Simulation summary

1. TiZr2S5Se (Cm), -2.25% biaxial strain in the (001) plane: r2SCAN+D3(BJ) volume 21.3 Å³ per atom